We ran rev-vdW-DF2 with HSE06 band edges on Sr on Ga's site in Ga7AlAs8 (F-43m) (an ordered alloy, on the 24g site with 4 As neighbours at a mean 2.46 Å, with the pure elements as reservoirs) (remark: not converged with the cell's size; not checked against measurements) and found that its formation energy with Fermi level in mid gap is 1.02 eV and its most stable charge with Fermi level in mid gap is -1 e.
When the point defect Ti_i in zircon-type HfSiO4 (with the pure elements as reservoirs) is calculated with rev-vdW-DF2 with HSE06 band edges (remark: a lower state may be missing; not checked against measurements), the formation energy with Fermi level in mid gap is 2.60 eV and the most stable charge with Fermi level in mid gap is 2 e.
When the point defect Er_Ga in GaAlSb2 (gallium aluminum antimonide) (No. 115) (an ordered alloy, with the pure elements as reservoirs) is calculated with rev-vdW-DF2 with HSE06 band edges (remark: the guest's 4f shell is frozen; not checked against measurements), the formation energy with Fermi level in mid gap is 0.16 eV and the most stable charge with Fermi level in mid gap is 0.00 e.
When the point defect Cr_Ge in Ge4SeS3 (No. 2) (an ordered alloy, on the 2i site with 2 S + 1 Se neighbours at a mean 2.48 Å, with the pure elements as reservoirs) is calculated with r2SCAN+rVV10 with HSE06 band edges (remark: not checked against measurements), the formation energy with Fermi level in mid gap is -0.45 eV and the most stable charge with Fermi level in mid gap is 0.00 e.
When Bi on Mg's site in MgZn7Se8 (F-43m) (an ordered alloy, with the pure elements as reservoirs) is calculated with rev-vdW-DF2 with HSE06 band edges (remark: not checked against measurements), the formation energy with Fermi level in mid gap is 3.17 eV and the most stable charge with Fermi level in mid gap is 1 e.
We ran rev-vdW-DF2 with HSE06 band edges on the point defect P_O in MgAl2O4 spinel (with the pure elements as reservoirs) (remark: not checked against measurements) and found that its formation energy with Fermi level in mid gap is 9.55 eV and its most stable charge with Fermi level in mid gap is 0.00 e.
We ran r2SCAN with HSE06 band edges on vanadium replacing aluminum in InAl3As4 (indium aluminum arsenide) (No. 215) (an ordered alloy, with the pure elements as reservoirs) (remark: not checked against measurements) and found that its formation energy with Fermi level in mid gap is 1.11 eV and its most stable charge with Fermi level in mid gap is 0.00 e.
When the point defect Cl_i in GaAl3P4 (gallium aluminum phosphide) (No. 215) (an ordered alloy, with the pure elements as reservoirs) is calculated with rev-vdW-DF2 with HSE06 band edges (remark: a lower state may be missing; not checked against measurements), the formation energy with Fermi level in mid gap is 1.96 eV and the most stable charge with Fermi level in mid gap is 1 e.
When the point defect Si_In in InAl3P4 (indium aluminum phosphide) (No. 215) (an ordered alloy, with the pure elements as reservoirs) is calculated with HSE (remark: not checked against measurements), the formation energy with Fermi level in mid gap is 0.28 eV, the most stable charge with Fermi level in mid gap is 1 e and the formation energy with Fermi level at valence band top (charge +1) is -0.93 eV.
When interstitial B in MgZnSe2 (P-4m2) (an ordered alloy, in the growth that favours it most, with chemical potentials relative to the elements of 0 eV for B) is calculated with r2SCAN+rVV10 with HSE06 band edges (remark: a lower state may be missing; not checked against measurements), the formation energy with Fermi level in mid gap is 3.73 eV.
We ran r2SCAN+rVV10 with HSE06 band edges on the point defect Fe_Pb in clausthalite (PbSe) (with the pure elements as reservoirs) (remark: not checked against measurements) and found that its formation energy with Fermi level in mid gap is 1.59 eV and its most stable charge with Fermi level in mid gap is 0.00 e.
We ran r2SCAN+rVV10 with HSE06 band edges on the point defect Zn_Cd in Mg3CdTe4 (magnesium cadmium telluride) (No. 215) (an ordered alloy, with the pure elements as reservoirs) (remark: not checked against measurements) and found that its formation energy with Fermi level in mid gap is 0.08 eV and its most stable charge with Fermi level in mid gap is 0.00 e.
We ran r2SCAN with HSE06 band edges on the point defect Au_i in rhombohedral AlF3 (with the pure elements as reservoirs) (remark: a lower state may be missing; not checked against measurements) and found that its formation energy with Fermi level in mid gap is 4.88 eV and its most stable charge with Fermi level in mid gap is 1 e.
When Li on Al's site in Ga3AlP4 (P-43m) (an ordered alloy, with the pure elements as reservoirs) is calculated with HSE (remark: not checked against measurements), the formation energy with Fermi level in mid gap is 1.79 eV, the most stable charge with Fermi level in mid gap is -2 e, the formation energy with Fermi level at valence band top (charge +4) is 2.45 eV, the formation energy with Fermi level at valence band top (charge 0) is 3.08 eV and the formation energy with Fermi level at valence band top (charge -2) is 4.07 eV.
We ran HSE on the point defect N_i in luzonite Ga3AlAs4 (No. 215) (an ordered alloy, with the pure elements as reservoirs) (remark: a lower state may be missing; not checked against measurements) and found that its formation energy with Fermi level in mid gap is 2.52 eV, its most stable charge with Fermi level in mid gap is -1 e, its formation energy with Fermi level at valence band top (charge +1) is 2.48 eV, its formation energy with Fermi level at valence band top (charge 0) is 2.55 eV and its formation energy with Fermi level at valence band top (charge -1) is 3.36 eV.
We ran r2SCAN with HSE06 band edges on the point defect Gd_Pb in PbZrO3 (lead zirconium oxide) (No. 55) (on the 4h site with 8 O neighbours at a mean 2.73 Å, with the pure elements as reservoirs) (remark: the guest's 4f shell is frozen; not checked against measurements) and found that its formation energy with Fermi level in mid gap is -5.75 eV and its most stable charge with Fermi level in mid gap is 1 e.
We ran rev-vdW-DF2 with HSE06 band edges on the point defect B_O in MgZnO2 (magnesium zinc oxide) (No. 26) (an ordered alloy, on the 2a site with 2 Mg + 2 Zn neighbours at a mean 1.98 Å, with the pure elements as reservoirs) (remark: an unsure finite-size correction; not checked against measurements) and found that its formation energy with Fermi level in mid gap is 4.39 eV and its most stable charge with Fermi level in mid gap is 3 e.
When Mn on B's site in zinc-blende BP (F-43m) (with the pure elements as reservoirs) is calculated with rev-vdW-DF2 with HSE06 band edges (remark: not checked against measurements), the formation energy with Fermi level in mid gap is 2.67 eV and the most stable charge with Fermi level in mid gap is 0.00 e.